Formula; Case; Functional; Remark; Result
In-Ga-Zn oxide (amorphous, 2:1:2 metal atomic ratio); "O atom (bonded to 3 In and 1 Zn; 3.04 Å from the defect) at interstitial H (charge -1; as a hydroxyl; nearest metals In at 2.6 Å, Zn at 2.7 Å, In at 2.7 Å, In at 2.7 Å and In at 2.8 Å)"; DFT (r2SCAN); "such values missed their lab check; a learned potential made the glass; it may ionize in a larger cell; metals trap two of the electrons, and in HSE06 such forms are almost never as stable as charge +1; includes a lasting rearrangement of the glass"; "¹⁷O quadrupole coupling constant (C_Q) 0.74 MHz; η (EFG) 0.36"
In-Ga-Zn oxide (amorphous, 4:2:3 metal atomic ratio); "O atom (bonded to 1 In, 1 Ga and 2 Zn; 3.59 Å from the defect) at interstitial H (charge -1; as H on metal; nearest metals In at 1.8 Å, In at 2.0 Å, Ga at 2.1 Å, In at 2.6 Å and In at 3.5 Å)"; DFT (r2SCAN); "such values missed their lab check; a learned potential made the glass; usually not the lowest form at this charge"; "¹⁷O quadrupole coupling constant (C_Q) 2.81 MHz; η (EFG) 0.63"
In-Ga-Zn oxide (amorphous, 3:1:2 metal atomic ratio); "O atom (bonded to 1 In and 3 Zn; to 2 In and 2 Zn without the defect; 2.93 Å from the defect) at interstitial H (charge -1; as H on metal; nearest metals Zn at 1.7 Å, Zn at 1.7 Å, In at 3.0 Å, In at 3.2 Å and Ga at 3.3 Å)"; HSE06 on r²SCAN geometries; "such values missed their lab check; a learned potential made the glass; the structure isn't a minimum in HSE06; usually not the lowest form at this charge; includes a lasting rearrangement of the glass"; ¹⁷O quadrupole coupling constant (C_Q) 3.23 MHz
In-Ga-Zn oxide (amorphous, 5:1:3 metal atomic ratio); "O atom (bonded to 2 In and 1 Ga; 3.28 Å from the defect) at an O vacancy (charge 0; the missing O was bonded to 3 In and 1 Zn; nearest metals In at 1.7 Å, In at 1.9 Å, Zn at 2.2 Å, In at 2.7 Å and In at 3.5 Å)"; LAK on r²SCAN geometries; "such values missed their lab check; a learned potential made the glass"; ¹⁷O quadrupole coupling constant (C_Q) 4.69 MHz
amorphous InGaZnO4 with a low mass density of 5.53 g cm⁻³; "O atom (bonded to 2 Ga and 1 Zn; 2.87 Å from the defect) at an O vacancy holding one H (charge -1; as H on metal; the missing O was bonded to 1 In and 2 Ga; nearest metals Ga at 1.6 Å, In at 2.3 Å, Ga at 2.6 Å, Zn at 3.5 Å and Ga at 3.5 Å)"; HSE06 on r²SCAN geometries; "such values missed their lab check; a learned potential made the glass; metals trap two of the electrons, and in HSE06 such forms are almost never as stable as charge +1; includes a lasting rearrangement of the glass"; ¹⁷O quadrupole coupling constant (C_Q) 5.48 MHz
In-Ga-Zn oxide (amorphous, 1:4:1 metal atomic ratio); "O atom (bonded to 3 Ga; to 1 In and 3 Ga without the defect; 3.33 Å from the defect) at interstitial H (charge -1; as a hydroxyl; nearest metals Ga at 2.6 Å, In at 2.7 Å, In at 2.8 Å, In at 2.9 Å and Zn at 2.9 Å)"; HSE06 on r²SCAN geometries; "such values missed their lab check; a learned potential made the glass; metals trap two of the electrons, and in HSE06 such forms are almost never as stable as charge +1; includes a lasting rearrangement of the glass"; ¹⁷O quadrupole coupling constant (C_Q) 5.92 MHz
In-Ga-Zn oxide (amorphous, 4:1:1 metal atomic ratio); "O atom (bonded to 3 In and 1 Zn; 2.47 Å from the defect) at an O vacancy (charge +2; the missing O was bonded to 4 In; nearest metals In at 2.3 Å, In at 2.3 Å, In at 2.5 Å, In at 2.6 Å and Ga at 3.7 Å)"; DFT (r2SCAN); "such values missed their lab check; a learned potential made the glass"; "¹⁷O quadrupole coupling constant (C_Q) -2.27 MHz; η (EFG) 0.77"
In2O3 in the amorphous state; "O atom (of a hydroxyl; neighbours In at 2.12 Å (which has 6 O), In at 2.31 Å (6 O); H at 0.988 Å; 0.99 Å from the defect) at interstitial H (charge -1; as a hydroxyl; nearest metals In at 2.6 Å, In at 2.6 Å, In at 2.8 Å, In at 2.9 Å and In at 3.0 Å)"; LAK on r²SCAN geometries; "such values missed their lab check; a learned potential made the glass; it may ionize in a larger cell; metals trap two of the electrons, and in HSE06 such forms are almost never as stable as charge +1; includes a lasting rearrangement of the glass"; "¹⁷O quadrupole coupling constant (C_Q) -4.18 MHz; η (EFG) 0.62"
In-Ga-Zn oxide (amorphous, 1:1:2 metal atomic ratio); O atom (bonded to 2 In and 2 Ga at 1.85 to 2.23 Å), defect-free quenched configuration #6; DFT (r2SCAN); "such values missed their lab check; a learned potential made the glass"; "¹⁷O quadrupole coupling constant (C_Q) -1.19 MHz; η (EFG) 0.88"
amorphous gallium zinc oxide with an atomic Ga:Zn ratio of 1:1; "O atom (bonded to 3 Ga; 3.50 Å from the defect) at interstitial H (charge -1; as a hydroxyl; nearest metals Zn at 2.5 Å, Ga at 2.6 Å, Zn at 2.6 Å, Zn at 2.6 Å and Zn at 2.6 Å)"; HSE06 on r²SCAN geometries; "such values missed their lab check; a learned potential made the glass; it may ionize in a larger cell; metals trap two of the electrons, and in HSE06 such forms are almost never as stable as charge +1; includes a lasting rearrangement of the glass"; ¹⁷O quadrupole coupling constant (C_Q) 5.99 MHz
In-Ga-Zn oxide (amorphous, 1:1:4 metal atomic ratio); "O atom (bonded to 2 In and 2 Zn; 1.88 Å from the defect) at interstitial H (charge +1; as a hydroxyl; nearest metals Zn at 2.4 Å, Ga at 2.5 Å, Zn at 2.7 Å, Zn at 2.7 Å and Zn at 2.7 Å)"; HSE06 on r²SCAN geometries; "such values missed their lab check; a learned potential made the glass; includes a lasting rearrangement of the glass"; ¹⁷O quadrupole coupling constant (C_Q) 3.22 MHz
amorphous In-Ga-Zn oxide (In:Ga:Zn = 3:1:1); "O atom (bonded to 4 In; 2.65 Å from the defect) at an O vacancy holding two H (charge +2; as one H on metal and a hydroxyl; the missing O was bonded to 1 In and 3 Zn; nearest metals In at 2.0 Å, Zn at 2.1 Å, Zn at 2.3 Å, Zn at 2.8 Å and Zn at 3.1 Å)"; LAK on r²SCAN geometries; "such values missed their lab check; a learned potential made the glass"; ¹⁷O quadrupole coupling constant (C_Q) 3.32 MHz
amorphous indium gallium oxide with an atomic In:Ga ratio of 1:2; "O atom (bonded to 1 In and 3 Ga; 2.34 Å from the defect) at an O vacancy holding one H (charge +1; as H on metal; the missing O was bonded to 1 In and 3 Ga; nearest metals Ga at 2.1 Å, Ga at 2.1 Å, In at 2.2 Å, Ga at 2.4 Å and Ga at 3.2 Å)"; DFT (r2SCAN); "such values missed their lab check; a learned potential made the glass"; "¹⁷O quadrupole coupling constant (C_Q) 3.06 MHz; η (EFG) 0.20"
In-Ga-Zn oxide (amorphous, 1:2:1 metal atomic ratio); O atom (bonded to 2 In and 1 Zn at 1.93 to 2.20 Å), defect-free quenched configuration #1; r²SCAN with semicore states; "such values missed their lab check; a learned potential made the glass"; ¹⁷O quadrupole coupling constant (C_Q) 5.59 MHz
In-Ga-Zn oxide (amorphous, 10:1:1 metal atomic ratio); "O atom (bonded to 2 In and 1 Ga; 3.06 Å from the defect) at interstitial H (charge -1; as a hydroxyl; nearest metals In at 2.6 Å, Ga at 2.7 Å, In at 2.7 Å, In at 2.7 Å and In at 2.8 Å)"; HSE06 on r²SCAN geometries; "such values missed their lab check; a learned potential made the glass; it may ionize in a larger cell; metals trap two of the electrons, and in HSE06 such forms are almost never as stable as charge +1"; ¹⁷O quadrupole coupling constant (C_Q) -3.54 MHz
In-Ga-Zn oxide (amorphous, 5:1:6 metal atomic ratio); "O atom (bonded to 1 In and 3 Zn; 3.11 Å from the defect) at an O vacancy holding one H (charge -1; as H on metal; the missing O was bonded to 1 In, 1 Ga and 2 Zn; nearest metals Zn at 2.0 Å, In at 2.1 Å, Zn at 2.3 Å, Ga at 2.4 Å and Zn at 2.9 Å)"; DFT (r2SCAN); "such values missed their lab check; a learned potential made the glass; it may ionize in a larger cell; metals trap two of the electrons, and in HSE06 such forms are almost never as stable as charge +1"; "¹⁷O quadrupole coupling constant (C_Q) 2.31 MHz; η (EFG) 0.29"
In-Ga-Zn oxide (amorphous, 1:3:2 metal atomic ratio); "O atom (bonded to 2 Ga and 2 Zn; 3.82 Å from the defect) at interstitial H (charge -1; as H on metal; nearest metals Zn at 1.7 Å, Zn at 1.7 Å, Zn at 2.4 Å, Zn at 3.1 Å and In at 3.1 Å)"; DFT (r2SCAN); "such values missed their lab check; a learned potential made the glass; usually not the lowest form at this charge; the sign means little, as η is near 1"; "¹⁷O quadrupole coupling constant (C_Q) -2.22 MHz; η (EFG) 0.96"
amorphous indium gallium oxide with an atomic In:Ga ratio of 1:5; O atom (bonded to 3 Ga at 1.87 to 1.97 Å), defect-free quenched configuration #1; r²SCAN with semicore states; "such values missed their lab check; a learned potential made the glass"; ¹⁷O quadrupole coupling constant (C_Q) 5.65 MHz
In-Ga-Zn oxide (amorphous, 2:1:1 metal atomic ratio); O atom (bonded to 2 In and 1 Zn at 1.90 to 2.15 Å), defect-free quenched configuration #2; r²SCAN with semicore states; "such values missed their lab check; a learned potential made the glass"; ¹⁷O quadrupole coupling constant (C_Q) 2.53 MHz
amorphous gallium zinc oxide with an atomic Ga:Zn ratio of 5:1; "O atom (bonded to 3 Ga; 2.50 Å from the defect) at an O vacancy holding two H (charge 0; as two H on metals; the missing O was bonded to 3 Ga; nearest metals Ga at 1.6 Å, Ga at 2.0 Å, Ga at 2.1 Å, Ga at 3.5 Å and Ga at 3.5 Å)"; DFT (r2SCAN); "such values missed their lab check; a learned potential made the glass"; "¹⁷O quadrupole coupling constant (C_Q) 5.52 MHz; η (EFG) 0.17"
amorphous indium gallium oxide with an atomic In:Ga ratio of 3:1; "O atom (bonded to 4 In; 3.71 Å from the defect) at an O vacancy (charge +2; the missing O was bonded to 4 In; nearest metals In at 2.4 Å, In at 2.5 Å, In at 2.6 Å, In at 3.1 Å and In at 3.2 Å)"; HSE06 on r²SCAN geometries; "such values missed their lab check; a learned potential made the glass; includes a lasting rearrangement of the glass"; ¹⁷O quadrupole coupling constant (C_Q) -4.14 MHz
amorphous indium gallium oxide with an atomic In:Ga ratio of 1:1; "O atom (bonded to 1 In and 2 Ga; 3.46 Å from the defect) at interstitial H (charge -1; as H on metal; nearest metals Ga at 1.7 Å, Ga at 2.2 Å, In at 2.3 Å, In at 2.9 Å and Ga at 3.1 Å)"; LAK on r²SCAN geometries; "such values missed their lab check; a learned potential made the glass; usually not the lowest form at this charge; includes a lasting rearrangement of the glass"; ¹⁷O quadrupole coupling constant (C_Q) 2.90 MHz